DFT results

Calculations on gaseous S2F2⁻ (doublet, anion of: disulfur difluoride) with ωB97X-D3(BJ) yield a shortest S–F bond length of 1.713 Å, a longest S-F bond of 2.059 Å and a distance between the S atoms of 1.929 Å.